First-principles data

Within r²SCAN, Y3Ni2Zn4 (space group C2/m) is found to have a spectral extent of optical hyperbolicity of 0.00 eV and an average interband ε₂ between 800 and 2500 nm of 39.
Ca2 Rh12 Si7 (space group P-3) was studied in r²SCAN, where its spectral extent of optical hyperbolicity equals 0.00 eV and its average interband ε₂ between 800 and 2500 nm equals 41.